Pd2Al3 in P-3m1, (10-10) surface, D513 structure, 18.2 Å slab, relaxed in the 1×1 cell, cut between atomic planes 1.22 Å apart, with Al outermost on one side and Pd and Al on the other, on the side cut with Al outermost, for the outermost Al atom by r²SCAN → outward displacement from the bulk site -0.07 Å, lateral displacement from the bulk site 0.35 Å, Bader charge 1.27 e, shortest Al-Pd distance 2.398 Å
LiF in Fm-3m, (211) surface, 15.5 Å slab, relaxed in the 1×1 cell, cut between atomic planes 0.81 Å apart, with Li and F outermost on both sides, for the F atom 0.22 Å below the outermost atom by r²SCAN (remark: the clean faces are a reconstruction, which may need heat to form) → outward displacement from the bulk site 0.20 Å, lateral displacement from the bulk site 0.16 Å, Bader charge -0.91 e, shortest F-Li distance 1.785 Å
TaN (tantalum mononitride) in P-6m2, no. 187, (10-11) surface plane, structure type: WC, slab: 17.2 Å, cell: 1×1 (relaxed), plane spacing at cut: 1.59 Å, terminations: Ta and N (opposite sides), face: Ta-terminated, site: N, depth below outermost atom: 0.31 Å by r²SCAN (remark: r2SCAN probably overstates the clean faces' magnetism) → outward displacement from the bulk site -0.05 Å, lateral displacement from the bulk site 0.04 Å, Bader charge -1.63 e, shortest N-Ta distance 2.182 Å, atomic magnetic moment 0.02 μB
CoAl (cobalt aluminide) in Pm-3m, no. 221, (1 1 1) surface plane, 16.3 Å slab, relaxed (1×1) cell, cleaved between planes 0.81 Å apart, Al- and Co-terminated faces, topmost Co atom of the Co-terminated face by r²SCAN → outward displacement from the bulk site -0.16 Å, Bader charge -1.25 e
Al (aluminum) in Fm-3m, no. 225, kink in a densely packed, square-faceted step of type A on the (111) facet, non-reconstructed (659) vicinal slab, 9.9 Å kink separation, 9.4 Å terrace width, mean for 9-coordinate aluminum atoms counting bonds up to 3.41 Å by PBEsol → outward displacement from the bulk site (normal to the vicinal surface) 0.01 Å, mean change in its bond lengths from the bulk -0.4 %